First-principles data

Compound, Space group, System, Theory, Remark, Result
montroydite (mercuric oxide), -, "Bi_{Hg} center, with 25% bismuth", r²SCAN+D3(BJ), doubtful, "⟨dNN⟩ (dopant site, 2-fold coordination) 2.166 Å; volume change per atom -3.076 %"
keatite (silica), P4₃2₁2, "F_{O} center (site 1 of 3), substituted fraction x = 1/24", HSE06 hybrid DFT, doubtful: the result may have an error that comes from the set-up or the analysis, "⟨dNN⟩ (dopant site, 2-fold coordination) 2.051 Å"